Formula, Space group, Case, Functional, Result
tetragonal Mg2AlN2I, I-4m2, "Ga_Mg center (4-fold site), 1-in-10 replacement", r2SCAN, "lattice parameter a 3.916 Å; length of lattice vector c 11.45 Å; ⟨dNN⟩ (dopant site, 4-fold coordination) 2.000 Å; ΔV/V (per-atom volumes) 0.136 %"
orthorhombic Ga3PAs2, Imm2, "(010) face, 5.9 Å thin film", HSE06@PBE, theoretical Eg 0.9 eV